Simulation summary

1. SrS₄O₁₃ [P1]: r2SCAN V/N 16.2 Å³/atom